Computed values

formula, case, theory, remark, result
cluster of 2 In atoms on W(110) precovered with 0.5 ML of O at threefold sites in a (2×1) pattern, "most stable configuration found, no reaction with the surface", RPBE, the same calculation in r2SCAN+rVV10 missed its lab check, energy released per atom when isolated adatoms aggregate into the cluster (positive if exothermic) 0.01 eV; E_(N−1) + E1 − EN (adsorbed clusters and isolated adatom) 0.01 eV; binding energy per atom relative to free atoms (positive = bound) 2.08 eV
Bi cluster with 2 atoms on Rh(111), "most stable configuration found, no reaction with the surface", PBEsol, the same calculation in r2SCAN+rVV10 missed its lab check, energy released per atom when isolated adatoms aggregate into the cluster (positive if exothermic) 0.01 eV; E_(N−1) + E1 − EN (adsorbed clusters and isolated adatom) 0.02 eV; binding energy per atom relative to free atoms (positive = bound) 4.66 eV
"a 5-atom W cluster on Si(111), with one CH3 on each top Si atom", "lowest form found, unreacted with the surface", r2SCAN+rVV10, this method missed its lab check; the intact adatom is only metastable; rests on an intact structure that is metastable against reacting with the surface, energy released per atom when isolated adatoms aggregate into the cluster (positive if exothermic) 3.84 eV
Zn_6 cluster supported on a WS2 monolayer, "most stable configuration found, no reaction with the surface", HSE06+D3(BJ)//r2SCAN+rVV10, "the same calculation in r2SCAN+rVV10 missed its lab check; a larger cell may hold a lower, longer shape", energy released per atom when isolated adatoms aggregate into the cluster (positive if exothermic) 0.18 eV; binding energy per atom relative to free atoms (positive = bound) 0.57 eV; fragmentation energy into adsorbed clusters of 4 and 2 atoms 0.89 eV
In_2/β-Si3N4(0001) (bare surface), "most stable configuration found, no reaction with the surface", HSE06+D3(BJ)//r2SCAN+rVV10, "the same calculation in r2SCAN+rVV10 missed its lab check; the surface is metastable, as it has a lower form", energy released per atom when isolated adatoms aggregate into the cluster (positive if exothermic) 0.36 eV; E_(N−1) + E1 − EN (adsorbed clusters and isolated adatom) 0.72 eV; binding energy per atom relative to free atoms (positive = bound) 3.44 eV
Mg_6 cluster on the clean m-HfO2(-111) surface, "most stable configuration found, no reaction with the surface", PBEsol, "the same calculation in r2SCAN+rVV10 missed its lab check; a larger cell may hold a lower, longer shape; rests on an intact structure that is metastable against reacting with the surface", energy released per atom when isolated adatoms aggregate into the cluster (positive if exothermic) 0.29 eV; E_(N−1) + E1 − EN (adsorbed clusters and isolated adatom) 0.02 eV
Nb cluster with 4 atoms on Cu(100), "most stable configuration found, no reaction with the surface", RPBE, the same calculation in r2SCAN+rVV10 missed its lab check, energy released per atom when isolated adatoms aggregate into the cluster (positive if exothermic) 1.86 eV; E_(N−1) + E1 − EN (adsorbed clusters and isolated adatom) 2.83 eV; excess energy per atom relative to the bulk metal 1.31 eV; binding energy per atom relative to free atoms (positive = bound) 5.08 eV; fragmentation energy into adsorbed clusters of 2 and 2 atoms 2.28 eV